crystal, space group, case, method, remark, result
MnCoNi2, Pmmm, -, MEAM (force field), not the ground state, frequency of the lowest Γ-point optical mode (negative values denote imaginary frequencies) 135.2 cm^-1
trigonal ordered Cd0.5Hg0.5S (11-20), P3m1, d_slab = 6.3 Å, HSE06@PBE, -, calculated Eg^dir 2.445 eV